DFT results

compound & space group & theory & screening wave vector [Å⁻¹] \\
\hline
HgSH & P2$_{1}$/c & a fit to the RPA's screening (on r2SCAN's bands) & 1.19 \\